Calculated properties

| crystal | system | theory | remark | result |
|---|---|---|---|---|
| regular Si-Si bond site with chlorine added near the interface between SiO<sub>2</sub> and a (001)-oriented Si substrate (model 2) | d<sub>int</sub> = 1.9 Å (in Si, from interface #1) | TASK | one site in one model; one charge is only metastable; the passivant doesn't stay bonded at the defect; a lower state of another sort isn't counted; the same calculation in HSE06 missed its lab check | E<sub>t</sub> − E<sub>v</sub> (0/-1), Si -0.29 eV |
| interstitial hydrogen near the interface between Si<sub>3</sub>N<sub>4</sub> and Si(001) | 8.5 Å into Si, measured from interface 1, 2 Si bonds (q = +1), 1 Si bonds (q = -1) | DFT-r2SCAN | one site in one model; the same calculation in HSE06 missed its lab check | E<sub>t</sub> − E<sub>v</sub> (+1/-1), Si 0.62 eV |